At the HSE06 hybrid DFT level, Pb atom occupying the N lattice site of a freestanding h-BN single layer (remark: depends on the cell's size; not checked against measurements) shows a formation energy when neutral (from fcc Pb and N2 gas) of 8.85 eV. At the HSE06 hybrid DFT level, Sc adsorbed on free-standing single-layer 2H-MoSe2 (remark: the same atoms are lower as another defect; not checked against measurements) shows a formation energy when neutral (from hcp Sc) of 2.34 eV.